Calculated properties

gaseous Nb(SH), name: (sulfanyl)niobium by G0W0@ωB97X-D3(BJ)//ωB97X-D3(BJ) (remark: not checked against measurements) => binding energy of occupied level 7 (counted from the highest, with levels of like energy grouped) 21.2 eV, binding energy of occupied level 8 (counted from the highest, with levels of like energy grouped) 37.4 eV, binding energy of occupied level 9 (counted from the highest, with levels of like energy grouped) 38.5 eV
gaseous MnH(CO)4, name: tetracarbonylhydridomanganese by G0W0@ωB97X-D3(BJ)//ωB97X-D3(BJ) (remark: not checked against measurements) => binding energy of occupied level 7 (counted from the highest, with levels of like energy grouped) 16.3 eV, binding energy of occupied level 8 (counted from the highest, with levels of like energy grouped) 16.9 eV, binding energy of occupied level 9 (counted from the highest, with levels of like energy grouped) 19.0 eV, binding energy of occupied level 10 (counted from the highest, with levels of like energy grouped) 19.7 eV, binding energy of occupied level 11 (counted from the highest, with levels of like energy grouped) 35.0 eV
gaseous P(CF3)3, name: tris(trifluoromethyl)phosphine by G0W0@ωB97X-D3(BJ)//ωB97X-D3(BJ) => binding energy of occupied level 7 (counted from the highest, with levels of like energy grouped) 17.6 eV
gaseous HfF(NMe2)2, name: bis(dimethylamido)fluorohafnium by G0W0@ωB97X-D3(BJ)//ωB97X-D3(BJ) (remark: not checked against measurements) => binding energy of occupied level 7 (counted from the highest, with levels of like energy grouped) 13.4 eV, binding energy of occupied level 8 (counted from the highest, with levels of like energy grouped) 13.9 eV, binding energy of occupied level 9 (counted from the highest, with levels of like energy grouped) 14.0 eV, binding energy of occupied level 10 (counted from the highest, with levels of like energy grouped) 14.0 eV, binding energy of occupied level 11 (counted from the highest, with levels of like energy grouped) 14.1 eV, binding energy of occupied level 12 (counted from the highest, with levels of like energy grouped) 14.5 eV
gaseous BiMe, name: methylbismuth by G0W0@ωB97X-D3(BJ)//ωB97X-D3(BJ) (remark: not checked against measurements) => binding energy of occupied level 7 (counted from the highest, with levels of like energy grouped) 22.2 eV
gaseous Mo(EtCp)(CO)2, name: dicarbonyl(ethylcyclopentadienyl)molybdenum by G0W0@ωB97X-D3(BJ)//ωB97X-D3(BJ) (remark: not checked against measurements) => binding energy of occupied level 7 (counted from the highest, with levels of like energy grouped) 13.3 eV, binding energy of occupied level 8 (counted from the highest, with levels of like energy grouped) 13.6 eV, binding energy of occupied level 9 (counted from the highest, with levels of like energy grouped) 14.0 eV, binding energy of occupied level 10 (counted from the highest, with levels of like energy grouped) 14.2 eV, binding energy of occupied level 11 (counted from the highest, with levels of like energy grouped) 14.3 eV, binding energy of occupied level 12 (counted from the highest, with levels of like energy grouped) 14.4 eV
gaseous Y(MeCp)3, name: tris(methylcyclopentadienyl)yttrium by G0W0@ωB97X-D3(BJ)//ωB97X-D3(BJ) (remark: not checked against measurements) => binding energy of occupied level 7 (counted from the highest, with levels of like energy grouped) 13.0 eV, binding energy of occupied level 8 (counted from the highest, with levels of like energy grouped) 13.1 eV, binding energy of occupied level 9 (counted from the highest, with levels of like energy grouped) 13.3 eV, binding energy of occupied level 10 (counted from the highest, with levels of like energy grouped) 14.5 eV, binding energy of occupied level 11 (counted from the highest, with levels of like energy grouped) 16.4 eV, binding energy of occupied level 12 (counted from the highest, with levels of like energy grouped) 17.2 eV
gaseous SiMe(OEt)2, name: diethoxo(methyl)silicon by G0W0@ωB97X-D3(BJ)//ωB97X-D3(BJ) (remark: not checked against measurements) => binding energy of occupied level 7 (counted from the highest, with levels of like energy grouped) 11.9 eV, binding energy of occupied level 8 (counted from the highest, with levels of like energy grouped) 12.1 eV, binding energy of occupied level 9 (counted from the highest, with levels of like energy grouped) 12.5 eV, binding energy of occupied level 10 (counted from the highest, with levels of like energy grouped) 13.4 eV, binding energy of occupied level 11 (counted from the highest, with levels of like energy grouped) 13.7 eV, binding energy of occupied level 12 (counted from the highest, with levels of like energy grouped) 14.0 eV
gaseous SnCl(NMe2)2, name: chlorobis(dimethylamido)tin by G0W0@ωB97X-D3(BJ)//ωB97X-D3(BJ) (remark: not checked against measurements) => binding energy of occupied level 7 (counted from the highest, with levels of like energy grouped) 11.0 eV, binding energy of occupied level 8 (counted from the highest, with levels of like energy grouped) 11.2 eV, binding energy of occupied level 9 (counted from the highest, with levels of like energy grouped) 11.5 eV, binding energy of occupied level 10 (counted from the highest, with levels of like energy grouped) 11.7 eV, binding energy of occupied level 11 (counted from the highest, with levels of like energy grouped) 12.0 eV, binding energy of occupied level 12 (counted from the highest, with levels of like energy grouped) 13.2 eV
gaseous GeH3(hmds), name: (bis(trimethylsilyl)amino)germane by G0W0@ωB97X-D3(BJ)//ωB97X-D3(BJ) => binding energy of occupied level 7 (counted from the highest, with levels of like energy grouped) 12.4 eV, binding energy of occupied level 8 (counted from the highest, with levels of like energy grouped) 12.4 eV, binding energy of occupied level 9 (counted from the highest, with levels of like energy grouped) 13.4 eV, binding energy of occupied level 10 (counted from the highest, with levels of like energy grouped) 13.8 eV, binding energy of occupied level 11 (counted from the highest, with levels of like energy grouped) 14.2 eV, binding energy of occupied level 12 (counted from the highest, with levels of like energy grouped) 14.6 eV
gaseous Ru(CO)3(thf), name: tricarbonyl(tetrahydrofuran)ruthenium by G0W0@ωB97X-D3(BJ)//ωB97X-D3(BJ) (remark: not checked against measurements) => binding energy of occupied level 7 (counted from the highest, with levels of like energy grouped) 13.2 eV, binding energy of occupied level 8 (counted from the highest, with levels of like energy grouped) 13.5 eV, binding energy of occupied level 9 (counted from the highest, with levels of like energy grouped) 13.6 eV, binding energy of occupied level 10 (counted from the highest, with levels of like energy grouped) 13.7 eV, binding energy of occupied level 11 (counted from the highest, with levels of like energy grouped) 14.8 eV, binding energy of occupied level 12 (counted from the highest, with levels of like energy grouped) 15.1 eV